Simulation summary

| formula | system | functional | remark | result |
|---|---|---|---|---|
| pristine Ru(0001) | Ru atom (bonded to 10 C) of intact adsorbed Ru(EtCp)2, coverage 0.99 × 10¹⁴ cm⁻² | r²SCAN on r²SCAN+rVV10 geometries | at best metastable, as a reacted form is lower | Bader charge of Ru (ground state) 0.62 e |
| bare RuAl(110) surface | surface Ru atom (bonded to 6 Al and 4 Ru, and to I of the adsorbate; level with the adsorbate-free surface's top heavy atom; one of 4 alike) beside intact adsorbed TiI4, coverage 1.00 × 10¹⁴ cm⁻² | r²SCAN on r²SCAN+rVV10 geometries | partly dissociated, with a bond stretched by over 18%; at best metastable, as a reacted form is lower | Bader charge of Ru (ground state) -1.78 e; Bader charge of Ru (with the core hole, counting its charge) -1.61 e; range of the initial-state Ru 3d5/2 shifts over the like atoms (highest less lowest) 0.17 eV |